First-principles data

Hf2Rh in I4/mcm / MACE-MPA-0 (machine-learned potential) / lowest Γ-point phonon frequency excluding acoustic modes (imaginary reported as negative): 61.90 cm-1